Computed values

compound & system & theory & remark & core-level Hf 4f7/2 binding energy (from the vacuum level of the adsorbate-free surface, calibrated to one measured line) [eV] \\
\hline
fluorinated (001)-oriented m-HfO$_2$ slab with 7.6 bridge-bonded F atoms per nm² & surface Hf atom (bonded to 4 O and 2 F, and to F of the adsorbate; 1.0 Å below the adsorbate-free surface's top heavy atom) beside intact adsorbed BF3, coverage = 0.95/nm2 & HSE06 ΔSCF on r2SCAN+rVV10 geometries & its lab check passed, but had no case like this; one of several forms of this termination; the surface is metastable, as it has a lower form; its calibration, in a metal, may not carry over; less sure for a transition metal in a compound & 22.90 \\